Simulation summary

r2SCAN ΔSCF on r2SCAN+rVV10 geometries run on bare Si(100), with buckled dimers (p(2×2)), surface Si atom (bonded to 3 Si, and to Br of the adsorbate; 0.2 Å below the adsorbate-free surface's top heavy atom) beside reacted TiBr4 (split into Br3Ti (on Si) and Br (on Si)), coverage 0.85 per nm² (remark: its lab check passed, but had no case like this; other products may be lower) finished: core-level Si 2p3/2 binding energy (from the vacuum level of the adsorbate-free surface, calibrated to one measured line) = 104.80 eV, core-level Si 2p3/2 binding-energy shift (relative to the substrate's own line) = 0.56 eV, initial-state part of the Si 2p3/2 shift (relative to the substrate's own line) = 0.47 eV, final-state (screening) part of the Si 2p3/2 shift (relative to the substrate's own line) = 0.09 eV
PBEsol ΔSCF on r2SCAN+rVV10 geometries run on dried a-SiO2 slab with a free OH coverage of 1.4 nm⁻² and strained Si exposed at the surface, surface Si atom (bonded to 4 O, and to Cl of the adsorbate; 1.5 Å below the adsorbate-free surface's top heavy atom) beside intact adsorbed MoOCl4, coverage 0.69 per nm² (remark: its lab check passed, but had no case like this; one small patch, and a learned potential made the glass; the surface is metastable, as it has a lower form; at best metastable, as a reacted form is lower) finished: core-level Si 2p3/2 binding energy (from the vacuum level of the adsorbate-free surface, calibrated to one measured line) = 109.40 eV, core-level Si 2p3/2 binding-energy shift (relative to the substrate's own line) = 0.82 eV
PBEsol ΔSCF on r2SCAN+rVV10 geometries run on pristine NiSi(010) in the Pnma setting with b as the smallest lattice parameter, Si atom (in I2Si; bonded to 2 I, and to 2 Si of the surface) of reacted SiI4 (split into I2Si (on Ni and Si) and 2 × I (on Ni and Si)), coverage 0.89 per nm² (remark: its lab check passed, but had no case like this; the thin slab distorts; the surface is metastable, as it has a lower form; other products may be lower) finished: core-level Si 2p3/2 binding energy (from the Fermi level, calibrated to one measured line) = 100.26 eV, core-level Si 2p3/2 binding-energy shift (relative to the substrate's own line) = 0.49 eV